First-principles data

amorphous phase of InGaZnO4 (270 K/ps quench), In atom (bonded to 6 O; 3.61 Å from the defect) at interstitial H (charge -1; as H on metal; nearest metals Ga at 1.6 Å, Zn at 2.5 Å, Zn at 2.8 Å, Ga at 3.1 Å and Ga at 3.2 Å) by r²SCAN (remark: not checked against measurements; a learned potential made the glass; usually not the lowest form at this charge; without the cell's charged background, about 0.2 eV higher per unit of positive charge; with the core hole its sign may differ) -> initial-state indium 1s core-electron binding energy minus its mean value in the film without defects 0.19 eV, In 1s binding energy shift in the initial-state approximation, relative to the same atom without the defect -0.09 eV